Relaxed structures from a DFT study of one P atom on free-standing monolayer h-BN with a four-atom hole (one N and its three neighbours)

They can include metastable forms, forms that only their symmetry keeps from distorting, and reference structures, such as a clean host or a free molecule. Many lattices were held, and may come from another functional. Learned potentials proposed many of the starting structures, and made any amorphous part.

A sheet (33 B, 35 N and 1 P atoms, net moment 1 μB), relaxed in r2SCAN+rVV10:
69
Lattice="14.9898 0 0 -7.4949 12.9816 0 0 0 14" pbc="T T F"
N 5.01 0.004 6.932
N 7.497 0.004 6.938
B 3.728 0.724 6.927
B 6.243 0.728 6.931
B 8.731 0.735 6.947
N 1.279 2.187 6.851
N 3.772 2.17 6.905
N 6.251 2.172 6.931
B 2.508 2.854 6.892
B 4.997 2.888 6.922
N 2.503 4.323 6.927
N 5 4.337 6.935
B 3.743 5.042 6.941
B 0.002 11.544 6.948
N 4.887 12.959 6.949
N 2.521 0.013 6.953
N 9.979 0.007 6.956
B 11.217 0.767 6.972
N 8.733 2.176 6.955
N 11.208 2.188 6.991
B 0.026 2.779 6.982
B 7.486 2.895 6.95
B 9.969 2.906 6.981
B 12.461 2.884 7.043
N -0.006 4.291 6.996
N 7.491 4.341 6.966
N 9.981 4.345 7.001
N 12.479 4.337 7.035
B -1.244 5.027 7.015
B 1.247 5.016 6.966
B 6.24 5.053 6.961
B 8.735 5.06 6.99
B 11.235 5.056 7.018
N -3.749 6.5 7.011
N -1.246 6.481 6.999
N 1.246 6.476 6.975
N 3.747 6.494 6.964
N 6.245 6.504 6.982
N 8.741 6.507 7.002
B -2.49 7.209 7.002
B 0.003 7.201 6.984
B 2.492 7.201 6.97
B 4.991 7.21 6.98
B 7.493 7.212 6.999
B 9.996 7.219 7.007
N 0.005 8.649 6.974
N -4.995 8.668 7.006
N -2.492 8.654 6.989
N 2.499 8.653 6.973
N 4.999 8.664 6.993
N 7.497 8.672 7.013
B -3.731 9.389 6.992
B -1.24 9.377 6.972
B 1.247 9.375 6.968
B 3.739 9.375 6.982
B 6.245 9.361 7.012
B 8.752 9.368 7.012
N -6.217 10.837 7.014
N -3.722 10.822 6.978
N -1.236 10.817 6.954
N 1.25 10.818 6.957
N 3.735 10.823 6.982
N 6.238 10.833 7.03
B -4.928 11.62 6.979
B -2.478 11.552 6.953
B 2.483 11.55 6.963
B 4.968 11.56 7
P 7.523 11.853 7.036
N -1.286 2.247 7.149

A sheet (33 B, 35 N and 1 P atoms, net moment 3 μB), relaxed in r2SCAN+rVV10:
69
Lattice="14.9898 0 0 -7.4949 12.9816 0 0 0 14" pbc="T T F"
N 4.924 0.022 5.55
N 2.276 0.297 5.55
B 6.219 0.718 5.547
B 8.768 0.718 5.548
B 3.674 0.773 5.547
B 11.313 0.773 5.55
N 1.395 1.825 5.549
N 3.78 2.183 5.541
N 6.247 2.16 5.539
N 8.74 2.16 5.541
N 11.207 2.183 5.546
B 2.506 2.797 5.546
B 12.482 2.796 5.549
B 5.014 2.896 5.538
B 7.493 2.881 5.538
B 9.973 2.896 5.542
N 2.48 4.255 5.547
N 4.994 4.332 5.537
N 7.494 4.327 5.535
N 9.993 4.332 5.541
B 3.73 5.029 5.543
B 11.257 5.028 5.547
B 6.241 5.05 5.536
B 8.746 5.05 5.538
N 3.747 6.49 5.547
N 6.24 6.49 5.538
N 8.747 6.49 5.54
B 5.005 7.236 5.545
B 7.494 7.191 5.541
B 9.982 7.236 5.547
N 7.494 8.615 5.545
N 5.049 8.706 5.549
B 6.325 9.413 5.548
B 8.662 9.413 5.549
N 8.376 10.861 5.55
N 7.493 0.002 5.551
N 10.063 0.022 5.552
N 12.71 0.297 5.551
N 13.593 1.824 5.551
B -0.001 2.399 5.554
N -0.001 4.062 5.557
N 12.507 4.255 5.551
B -1.216 4.925 5.556
B 1.213 4.925 5.555
N -1.241 6.429 5.558
N 1.238 6.429 5.557
N 11.24 6.49 5.55
B -2.501 7.211 5.556
B -0.001 7.184 5.559
B 2.498 7.212 5.555
N -2.549 8.694 5.558
N -0.001 8.654 5.561
N 2.546 8.694 5.557
N 9.938 8.705 5.55
B -1.275 9.39 5.56
B 1.273 9.39 5.56
B -3.838 9.468 5.556
B 3.836 9.468 5.555
N -1.309 10.841 5.559
N 1.306 10.841 5.559
N 6.611 10.861 5.551
N -3.978 10.95 5.557
N 3.975 10.951 5.557
B -0.002 11.54 5.557
B -2.624 11.571 5.556
B 2.621 11.571 5.557
B -5.419 11.782 5.555
B 5.416 11.782 5.555
P -7.49 12.972 8.465

A sheet (33 B, 35 N and 1 P atoms, net moment 1 μB), relaxed in r2SCAN+rVV10:
69
Lattice="14.9898 0 0 -7.4949 12.9816 0 0 0 14" pbc="T T F"
N 2.534 0.009 7.002
N 5.005 0.001 7.005
N 9.983 0.001 7
N 12.459 0.013 7.005
B 3.738 0.733 7.006
B 6.248 0.724 7.005
B 8.74 0.724 7.002
B 11.252 0.731 7.002
N 1.291 2.219 7.012
N 3.782 2.171 7.01
N 6.254 2.168 7.007
N 8.733 2.168 7.004
N 11.206 2.17 7.002
N 13.695 2.213 6.988
B -0.004 2.767 7.005
B 2.534 2.862 7.012
B 5.012 2.89 7.009
B 7.494 2.889 7.006
B 9.976 2.889 7.004
B 12.455 2.86 7
N -0.001 4.28 7.008
N 2.507 4.322 7.01
N 5.005 4.336 7.009
N 7.494 4.336 7.007
N 9.983 4.335 7.006
N 12.48 4.322 7.006
B -1.249 5.014 7.008
B 1.245 5.014 7.009
B 3.751 5.044 7.008
B 11.237 5.043 7.006
B 6.247 5.053 7.007
B 8.741 5.053 7.006
N -1.248 6.471 7.01
N 1.245 6.471 7.008
N 3.748 6.492 7.005
N 6.246 6.502 7.004
N 8.741 6.502 7.005
N 11.24 6.492 7.007
B -2.494 7.201 7.008
B -0.001 7.195 7.007
B 2.491 7.201 7.005
B 4.992 7.213 7.003
B 7.494 7.211 7.003
B 9.995 7.212 7.005
N -2.498 8.65 7.006
N -0.001 8.643 7.004
N -4.999 8.663 7.004
N 2.496 8.65 7.001
N 4.996 8.664 7
N 7.494 8.67 7.002
B -3.739 9.382 7.005
B -1.246 9.371 7.004
B 1.243 9.372 7.001
B 3.736 9.383 6.999
B 6.24 9.365 7.001
B 8.747 9.364 7.002
N -6.229 10.833 7.002
N -3.735 10.823 7.003
N -1.245 10.813 7.002
N 1.242 10.813 6.999
N 3.732 10.824 6.997
N 6.225 10.834 7.001
B -2.485 11.547 7.003
B -0.001 11.539 7.001
B 2.482 11.548 6.999
B -4.955 11.599 7.002
B 4.951 11.604 7
P 7.493 11.853 7.003
N -0.001 12.98 7.002
